Simulation summary

| crystal | symmetry | case | functional | remark | result |
|---|---|---|---|---|---|
| TiSn₃S₄Te₄ | Cm, No. 8 | neutral S_Sn center (next to 3 S and 3 Te), 24-atom cell, chemical potentials of the pure elements | rev-vdW-DF2 | doubtful: it includes the strain energy of another functional's geometry | formation energy 1.1 eV |
| Ir₃Pt | R-3m, No. 166 | - | r2SCAN | - | DOS within ~0.2 eV of E_F 1.026 states/eV per atom; Fermi-surface average of v_F 5.488 10⁵ m/s |
| full-Heusler TiRu₂Ge | - | (110)-oriented surface, film thickness 10.6 Å | r2SCAN+SOC | - | DOS within ~0.2 eV of E_F 0.426 states/eV per atom |
| Sr₂AlBiO₆ | I4/m, No. 87 | (100)-oriented surface, film thickness 5.6 Å | PBEsol | - | surface energy per unit area 1.0 J m⁻² |
| Au₇Ag₅ | C2/m, No. 12 | (010)-oriented surface, film thickness 4.3 Å | HSE06 | doubtful: it includes the strain energy of another functional's geometry | surface energy per unit area 1.0 J m⁻² |
| HfTi₂SiC₄ | P3m1, No. 156 | - | PET-MAD-S 1.6 (machine-learned potential) | - | bulk modulus 164 GPa |
| Ca4Cd3AuZn8 | Cm | - | MACE-MPA-0 (machine-learned potential) | - | aggregate shear-wave velocity V_S 1.866 km/s; Debye temperature from elastic wave velocities 224.7 K |
| Pd₂Si₅GeP₄ | P1, No. 1 | - | PET-MAD-S 1.6 (machine-learned potential) | - | volume per atom 17 Å3/atom |
| Sr4Cu4Si3Ge5 | Cm | - | PBEsol | - | crystal density 5.575 g/cm^3; mean distance to the closest neighbouring atom 2.602 Å; a 8.768 Å; unit cell dimension b 8.131 Å; c 9.059 Å; interaxial angle β in the conventional cell 104.0 ° |
| Cu2SnBr6 | R-3 | sheet, 2 layers | HSE06+D3 | - | calculated bandgap 1.7 eV |
| VW₃Co₄Ge₄ | Pm, No. 6 | - | r2SCAN | - | mean V–neighbor distance (11 nearest neighbors) 2.721 Å; mean W–neighbor distance (11 nearest neighbors) 2.737 Å |
| CaCu₂Sb₂O₄Se₂ | P-1, No. 2 | P_Se center, substituted fraction x = 1/8 | r2SCAN+D3(BJ) | - | a 3.727 Å; unit cell dimension b 3.727 Å; c 13.01 Å; average distance from the dopant site to its 4 nearest neighbors 2.260 Å; relative change in mean atomic volume -0.300 % |
| Cr₂Ru | Fd-3m, No. 227 | neutral V_Cr center, 24-atom supercell | r2SCAN | - | mean outward NN displacement Δr around the defect -0.166 Å; maximum host-atom displacement Δr_max 0.174 Å |
| Mg₃Pt₃Al₂ | P6₃/mcm, No. 193 | - | BEEF-vdW | - | DOS within ~0.4 eV of E_F 0.375 states/eV per atom |
| zinc-blende SiGe | F-43m | Nb substituting for Si, 1 in 27 | PBEsol | doubtful | substitution energy 2.9 eV |
| TaW₂Mo₂Si₁₀ | I4/mmm, No. 139 | Sb_Si center (next to 1 Mo, 5 Si and 4 W), Sb doping level: 10% | LDA (VWN) | - | DOS within ~0.4 eV of E_F 0.261 states/eV per atom |
| VWCr₂ | Fm-3m, No. 225 | - | PBEsol | - | E_f -0.1 eV atom⁻¹ |
| IrCoSi | P4/nmm, No. 129 | - | PBEsol+DMFT | - | maximum dynamically screened moment of a d shell in the paramagnetic state 0.298 Bohr magnetons; largest instantaneous d-shell magnetic moment 1.407 Bohr magnetons |
| ScPd₁₄Zn | P4/mmm, No. 123 | neutral Zn_Pd center (site 3 of 5), 32-atom supercell | r2SCAN+SOC | - | DOS within ~0.4 eV of E_F 0.957 states/eV per atom |
| Fr₂AgAuCl₆ | I4/mmm, No. 139 | (100)-oriented surface, film thickness 3.6 Å | r2SCAN | - | ionization energy 6.5 eV |
| Cu3Au-type PdCu₃ | - | (311)-oriented surface, film thickness 5.5 Å | r2SCAN | - | mean distance to the closest neighbouring atom 2.495 Å; slab thickness d between the centres of the outermost atoms 4.328 Å; minimum interatomic distance 2.451 Å |
| V₂WB₆ | P6/mmm, No. 191 | - | r2SCAN | - | E_f -0.5 eV atom⁻¹ |
| RbNa₂Au₃Bi₂ | R-3m, No. 166 | neutral V_Na center, 32-atom cell, chemical potentials of the pure elements | r2SCAN | doubtful | formation energy 1.2 eV |
| metallic silver | Fm-3m, No. 225 | In_Ag center, substituted fraction x = 1/27 | LDA | doubtful: it includes the strain energy of another functional's geometry | substitution energy -0.2 eV |
| K₇TaAs₄ | Pmn2₁, No. 31 | neutral V_K center (9-fold site), 24-atom cell, chemical potentials of the pure elements | PET-OMat-S (machine-learned potential) | - | formation energy 0.7 eV |
| B₄P₂AsSb | Pmm2, No. 25 | neutral V_B center (next to 2 As and 2 P), 32-atom supercell | r2SCAN | doubtful: the moment doesn't fit the electron count, so bands are partly filled on this k-mesh | net magnetic moment of the simulation cell (spin only) 1.815 Bohr magnetons; largest single-site spin moment (m_max) 0.140 Bohr magnetons |
| NbAu2 | P6/mmm | Pb substituting for Au, 1 in 18 | HSE06 | doubtful | substitution energy 2.0 eV |
| Cd₂HgO₃ | R-3m, No. 166 | - | HSE06 | - | calculated E_g (direct) 1.541 eV |
| CaWO4 | I41/a | Bi substituting for Ca, 1 in 8 | HSE06 | - | calculated largest E_g near the Fermi energy 4.332 eV; calculated E_gap (HOMO-LUMO) 0.000 eV; net magnetic moment of the simulation cell (spin only) 1 Bohr magnetons; largest single-site spin moment (m_max) 0.187 Bohr magnetons |
| La₈As₃PSe₄ | R-3m, No. 166 | neutral P_As center, 32-atom cell, chemical potentials of the pure elements | HSE06 | doubtful: it includes the strain energy of another functional's geometry | formation energy 0.0 eV |
| InGaNSb | Pmn2₁, No. 31 | - | PBEsol | - | DOS within ~0.2 eV of E_F 0.198 states/eV per atom; arithmetic mean of the Voigt and Reuss shear moduli 30.45 GPa; Hill-averaged Young's modulus 80.65 GPa; Poisson's ratio from the Hill-averaged bulk and shear moduli 0.324; v_L (polycrystal) 4.291 km/s; aggregate shear-wave velocity V_S 2.189 km/s |
| GaAl₇P₃As₅ | Pm, No. 6 | - | HSE06 | - | calculated largest E_g near the Fermi energy 2.090 eV; calculated E_gap (HOMO-LUMO) 2.090 eV |